{"formula": "a-InGaZnO (In:Ga:Zn = 4:2:3)", "case": "In atom (bonded to 6 O; to 5 O without the defect; 2.51 Å from the defect) at interstitial H (charge +1; as a hydroxyl; nearest metals Ga at 2.4 Å, Zn at 2.5 Å, In at 2.5 Å, Zn at 2.7 Å and In at 2.7 Å)", "xc": "r2SCAN meta-GGA", "remark": "not checked against measurements; a learned potential made the glass; without the cell's charged background, about 0.2 eV higher per unit of positive charge; with the core hole its sign may differ", "initial-state ΔBE(In 1s) vs. the In mean in the defect-free film [eV]": 0.40, "initial-state indium 1s core-electron binding energy minus that of the same atom without the defect [eV]": 0.14}
{"formula": "alpha-alumina", "case": "C at the O position, charge 0, spin 1, about C2 symmetry, nucleus: O with 4 Al at 1.86 to 1.98 Å, 2.74 Å from the atom with the most spin, mean of 2 alike", "xc": "r2SCAN on HSE06 geometries", "remark": "in a test radical the isotropic part was over 25% off the all-electron value", "isotropic ¹⁷O hyperfine constant A_iso [MHz]": -13.1, "anisotropic ¹⁷O hyperfine coupling constant b (A∥ = a + 2b) [MHz]": -3.37}
{"formula": "stepped 4H-SiC(0001) surface with bilayer steps, H-terminated except at the reaction site", "case": "reaction BH3(g) → BH2* + H* (dissociative adsorption; BH2 goes to the C atom and H to the Si atom) at an atom of a step's edge and the lower terrace's nearest (bare C and bare Si), periodic surface cell, 2.62 nm²", "xc": "rev-vdW-DF2//r2SCAN+rVV10", "remark": "not checked against measurements", "reaction energy from separated reactants to product [eV]": -3.84}
{"formula": "gaseous CF3CHFCF3⁻", "case": "doublet, much stretched, anion of: 1,1,1,2,3,3,3-heptafluoropropane", "xc": "ωB97X-D3(BJ)", "shortest carbon–fluorine distance [Å]": 1.347, "shortest C-C distance [Å]": 1.467, "shortest carbon–hydrogen distance [Å]": 1.077}
{"formula": "Mo(321) with adsorbed Mo(CO)5", "xc": "rev-vdW-DF2", "total net Bader charge summed over the adsorbate atoms [e]": -3.86, "ΔWF on adsorption, 1.67 nm² per adsorbate [eV]": 0.51, "ω_max of the adsorbate (harmonic) [cm^-1]": 1978}
{"formula": "Mg-substituted polar orthorhombic ZrO2 with Mg on 3.12% of cation sites and 1.56% of the O sites vacant to compensate it", "case": "(111)-oriented film at +2% biaxial strain, single Zr31MgO63 special quasirandom structure", "xc": "r2SCAN+rVV10", "volume/cation [Å³]": 34.66, "average anion off-centring along the polar direction, relative to the fluorite sites [Å]": 0.246, "average biaxial film stress σf (compressive negative) [GPa]": 6.2}
{"formula": "amorphous InGaZnO4 (a-InGaZnO4)", "case": "In atom (bonded to 6 O; 3.86 Å from the defect) at interstitial H (charge -1; as H on metal; nearest metals In at 1.8 Å, In at 1.9 Å, Ga at 3.1 Å, Ga at 3.2 Å and Zn at 3.4 Å)", "xc": "LAK on r2SCAN geometries", "remark": "such values missed their lab check, which had only other elements; a learned potential made the glass; usually not the lowest form at this charge; includes a lasting rearrangement of the glass", "¹¹⁵In nuclear quadrupole coupling constant (C_Q) [MHz]": 162}
{"formula": "B-doped wurtzite AlN with B on 6.25% of cation sites", "case": "cell and ions relaxed to zero stress, single Al45B3N48 SQS cell", "xc": "HSE06 on r2SCAN+rVV10 geometries", "remark": "this method missed its lab check", "calculated Eg (counting any defect levels) [eV]": 5.68}
{"formula": "shorted thin-film capacitor of wurtzite-structured Al0.67Sc0.33N(0001) with Ti-terminated TiN(111) as top and bottom electrodes", "case": "8 cation planes thick, ordered alloy with zigzag chains of the rarer cation, rock-salt TiN strained to fit the film, single domain, with 1/3 N added for each outermost cation at its top interface, polarized away from the top interface", "xc": "r2SCAN+rVV10", "remark": "the same calculation in HSE06 missed its lab check; the electrode is strained by up to 5.6%; an interface reacted; carriers spilled into the film in r2SCAN+rVV10, so barriers and fields reflect a pinned band edge, not the interface", "Schottky barrier for electrons ΦBn (P away from the contact) [eV]": -0.37, "Φn (P pointing toward the interface) [eV]": 1.81, "hole barrier height for polarization directed away from the interface [eV]": 3.83, "hole barrier height for polarization directed toward the interface [eV]": 1.65}
{"formula": "amorphous In-Ga-Zn oxide (In:Ga:Zn = 10:1:1)", "case": "O vacancy holding one H (charge +1)", "xc": "r2SCAN meta-GGA", "remark": "not checked against measurements; a learned potential made the glass; without the cell's charged background, about 0.2 eV higher per unit of positive charge; with the core hole its sign may differ", "initial-state O 1s binding energy shift (averaged over O atoms within 4 Å of the defect, relative to the same atoms in the defect-free structure, mean of 12 sites) [eV]": 0.12, "initial-state O 1s BE shift (avg. over O within 4 Å of the defect vs. same atoms without it, min. of 12 sites) [eV]": -0.03, "initial-state chemical shift of the O 1s binding energy (average for neighbouring O atoms up to 4 Å from the defect, relative to their own defect-free values, upper end of the range over 12 sites) [eV]": 0.19}
{"formula": "dissociative electron attachment to gas-phase SiBr2I yielding Br⁻ and SiBrI", "xc": "B2GP-PLYP-D3(BJ)//ωB97X-D3(BJ)", "remark": "not checked against measurements", "thermodynamic energy threshold E_thr at 0 K [eV]": -0.97}
{"formula": "hydroxyl-covered β-Ga2O3(010) (5.8 bridging and 5.8 terminal OH/nm²) after OH-to-Cl ligand exchange at 0.7 sites/nm²", "case": "reaction OH(surface) + 1/2 Cl2(g) → Cl(surface) + 1/2 O2(g) + 1/2 H2(g), 1.37 nm^2 surface supercell", "xc": "rev-vdW-DF2//r2SCAN+rVV10", "remark": "not checked against measurements", "average reaction energy from zero to this coverage [eV]": 1.01}
{"formula": "gas-phase dissociative electron attachment e⁻ + c-C4H8 → C4H7 (SMILES [CH]1CCC1) + H⁻", "case": "parent molecule: cyclobutane", "xc": "CCSD(T)//ωB97X-D3(BJ)", "remark": "not checked against measurements", "thermodynamic energy threshold E_thr at 0 K [eV]": 3.50}
{"formula": "aqueous cleavage of the Si-O bond of Si((CH2)3NH2)(OH)2-OSiH3 (a cluster model of a low-k film or a silane's monolayer) by OH⁻", "case": "with 3 extra explicit water molecules and 1 M etchant, via an associative route", "xc": "LC-ωPBE-D3(BJ)/SMD//B3LYP-D4", "remark": "this method missed its lab check", "free energy of the pre-reaction complex with respect to the isolated reactants at 25 °C [kJ/mol]": -2.4, "ΔG_TS1 relative to the sum of the isolated reactants (Si–O bond making, T = 25 °C) [kJ/mol]": 64.8, "ΔG(separated reactants → intermediate adduct) at 25 °C [kJ/mol]": 41.6, "ΔG of TS2 vs. separated reactants (Si–O cleavage, 25 °C) [kJ/mol]": 62.9, "G_rel of the product complex (25 °C, reference: infinitely separated reactants) [kJ/mol]": 5.1}
{"formula": "Sn-substituted anatase TiO2 (5 Sn on Ti sites per 8 formula units)", "case": "1 SQS cell, stress = 0", "xc": "r2SCAN+rVV10", "remark": "this method missed its lab check; these methods wrongly put other TiO2 phases below rutile", "energy with the rutile phase taken as zero [meV per formula unit]": 168.6}
{"formula": "a-SiO2 (4.1 OH/nm²)", "case": "reaction C3H9OSi* + H* → C3H10OSi at a full inhibitor layer of hexamethyldisilazane (bound by SiMe3(NHSiMe3) + H* → SiC3H9* + SiC3H11N; 2.8 per nm²), simulation cell cross-section 1.45 nm²", "xc": "HSE06-D3(BJ)//r2SCAN+rVV10", "remark": "r2SCAN+rVV10 missed its lab check on layers' densities and losses; a lower path may exist; an unconfirmed saddle; one patch of a glass that a learned potential made; the slab has a lower form", "activation barrier [eV]": 1.59}